At the DFT (r2SCAN) level, CdSiCTe [R3m] shows a formation energy of 0.57 eV/atom. At the DFT (r2SCAN) level, Al6Cu2NiCo (11-20) [P3m1, trigonal] (8.1 Å thick film) (remark: doubtful) shows a mean density of states in a window of roughly ±0.2 eV centred on E_F of 0.378 states/eV per atom. According to LAK, a neutral missing Sc atom (VSc) (site 3 of 4) in ordered Sc0.625Al0.375N [Cmm2, orthorhombic] (32-site supercell, all Δμ = 0 relative to the elemental phases) (remark: doubtful: it includes the strain energy of another functional's geometry) has a defect formation energy of 9.23 eV. According to DFT (PBE), α-cobalt metal has a net magnetization of 1.62 Bohr magnetons per atom. In experiments on it, the saturation moment per atom is 1.715 μB (hexagonal, near 0 K).